First-principles data

* F on O's site in amorphous In-Ga-Zn oxide (In:Ga:Zn = 1:1:2), at an O site originally bonded to Zn at 1.98 Å, In at 2.11 Å, Zn at 2.13 Å, In at 2.21 Å: HISS (remark: a learned potential made the glass; not checked against measurements; one site in one model) ΔE for filling V_O with ½F2 (q = 0 → +1, EF = E_CBM, negative if favorable) -4.40 eV, ΔE for filling V_O with ½F2 (q = +2 → +1, EF = E_CBM, negative if favorable) -5.74 eV
* one Cl atom replacing one O atom in amorphous In-Ga-Zn oxide (In:Ga:Zn atomic ratio 2:3:1), at an O site originally bonded to Ga at 1.84 Å, Ga at 1.87 Å, In at 2.07 Å: HSE06 (relaxed in HSE06) (remark: a learned potential made the glass; not checked against measurements; one site in one model; the glass itself moved as HSE06 relaxed it) ΔE for filling V_O with ½Cl2 (q = 0 → +1, EF = E_CBM, negative if favorable) -0.74 eV, ΔE for filling V_O with ½Cl2 (q = +2 → +1, EF = E_CBM, negative if favorable) -2.44 eV